At the PBEsol level, tetragonal CaLaRu2Sn2 (P4mm) (+1.5% (001) biaxial strain) shows a wavenumber of the lowest-lying optical phonon at the Brillouin zone centre (negative if imaginary) of 75.90 cm⁻¹.

According to r2SCAN, monoclinic Ag2CuGaF6 (C2/m) (remark: doubtful: two programs disagree under PBEsol) has an effective mass of electrons of 0.89 m₀.